crystal & case & theory & remark & surface energy per unit area (mean of both faces, relative to the crystal and free H2O at 0 K) [J/m²] \\
\hline
unsupported (112) nanosheet comprising 8 cationic layers of t-HfO2 (P42/nmc) & indexed with a = 3.6 Å, b = 3.6 Å, c = 5.2 Å, coverage of 2 H2O per 36 Å² on each surface & PBEsol on r²SCAN+rVV10 geometries & the same calculation in r2SCAN+rVV10 missed its lab check; it may have no barrier to the lower form; only metastable & 0.1 \\